We ran PET-MAD-S 1.6 (machine-learned potential) on Cl2 Cu1 F1 Rb1 (space group I4/mcm, no. 140) and found that its enthalpy of formation is -1.64 eV per atom.

When a 2D sheet of Nb1 Te8 Zr3 (space group R-3m, no. 166) (1 layer) is calculated with BEEF-vdW, the enthalpy of formation is -0.67 eV per atom.

When Zr4CuC2N (space group R-3m) is calculated with LDA (remark: doubtful: it includes the strain energy of another functional's geometry), the enthalpy of formation is -1.05 eV per atom.

We ran r2SCAN on IrRh6Co7 (space group P3m1) (remark: doubtful: it includes the strain energy of another functional's geometry) and found that its enthalpy of formation is 0.05 eV per atom.

We ran r2SCAN on Ag1 Zn6 Zr2 (space group P6/mmm, no. 191) and found that its enthalpy of formation is -0.21 eV per atom.

We ran BEEF-vdW on Hg1 La1 Pd4 (space group F-43m, no. 216) and found that its enthalpy of formation is -0.63 eV per atom.

When Ga1 In3 N5 Sc1 (space group Imm2, no. 44) is calculated with r2SCAN+D3(BJ)-ATM, the enthalpy of formation is -0.55 eV per atom.

We ran HSE06 on Tl2Pd3Se4 (space group Fmmm) and found that its enthalpy of formation is -0.53 eV per atom.